First-principles data

Crystal; Symmetry; Method; Calculated band gap with spin-orbit coupling [eV]
Hf2Zr3Sb3; P6_3/mcm; r²SCAN; 0.00
La2GaSb4; P-4m2; r2SCAN+rVV10; 0.00